Computed values

DFT-r2SCAN run on Hf6InN (space group R-3), neutral He interstitial, 32-atom cell finished: maximum displacement of a host atom from its unrelaxed position = 0.227 Å
DFT-PBEsol run on W2MnB2 (space group P4/mbm), neutral H interstitial, 30-atom cell (remark: not the ground state) finished: maximum displacement of a host atom from its unrelaxed position = 0.098 Å
DFT-r2SCAN run on Ta8Mo (space group I4/mmm), neutral C interstitial, 27-atom cell finished: maximum displacement of a host atom from its unrelaxed position = 0.388 Å
DFT-HSE06 run on Cd6SSe5 (space group P31m), neutral O interstitial, 36-atom cell finished: maximum displacement of a host atom from its unrelaxed position = 0.612 Å
DFT-r2SCAN run on FrYO2 (space group P63/mmc), neutral O interstitial, 32-atom cell finished: maximum displacement of a host atom from its unrelaxed position = 0.159 Å
DFT-r2SCAN run on Sr2WAgO6 (space group C2/m), neutral H interstitial, 30-atom cell finished: maximum displacement of a host atom from its unrelaxed position = 0.458 Å
DFT-r2SCAN run on Zr2Ti3NbN6 (space group P3m1), neutral antisite Ti on the Nb sublattice, 48-atom cell (remark: doubtful: the cells may differ in a second way, such as a distortion that only some of them made, so their differences needn't come from the stated change) finished: maximum displacement of a host atom from its unrelaxed position = 0.113 Å
DFT-r2SCAN run on InGa4BP6 (space group P1), neutral P vacancy (site 4 of 6), 24-atom cell finished: maximum displacement of a host atom from its unrelaxed position = 0.762 Å